1. the reaction Mo(PhEt)2* → Mo(cyclo[C(CHCH3)CHCHCHCHCH])(PhEt)* + H* on Mo(110) precovered with 9.1 CO per nm², 1.75 nm² cell, PhEt: ethylbenzene: harmonic transition-state theory on RPBE//rev-vdW-DF2 (remark: any barrier to entering the layer is left out; may be too fast, as any rise to the separated fragments isn't counted) log₁₀ of the reaction probability per gas-surface collision at 300 °C, without blocking by the layer -28.1
2. WOF4* → WF4* + O* step on Si-terminated t-WSi2(112) at a N(CH3)2 precoverage of 3.2 nm⁻², supercell area of 1.24 nm²: harmonic transition-state theory on r2SCAN+rVV10//rev-vdW-DF2 (remark: the same calculation in rev-vdW-DF2 missed its lab check on clean surfaces' barriers; the barrier may be too high, as the path starts above the reactants' lowest state; the surface itself rearranges; a lower path, on which other bonds change too, may exist; any barrier to entering the layer is left out; only an estimate, as no saddle converged; may be too fast, as any rise to the separated fragments isn't counted; further bonds break past the saddle) log₁₀ of the reaction probability per gas-surface collision at 300 °C, without blocking by the layer -3.9